PBE+U gives ScCoF5 in Cmcm a largest spin moment on one atom of 2.810 μB.
PBEsol predicts that NbRuCo in No. 74 (-1% biaxial strain in the (100) plane) has a lattice constant a of 4.833 Å, a lattice constant b of 4.931 Å, a lattice constant c of 6.830 Å, a density of 10.32 g/cm³, a mean distance to the nearest neighbour of 2.550 Å and a shortest distance from Co to its first shell of neighbours of 2.417 Å.